[r2SCAN+rVV10] AsH₃(ads) on freestanding ML-MoS₂, adsorbed without dissociation, 0.72/nm²: d_min(As_ads···S_surf), nonbonded = 3.50 Å, maximum change in As–H bond length upon adsorption = 0.003 Å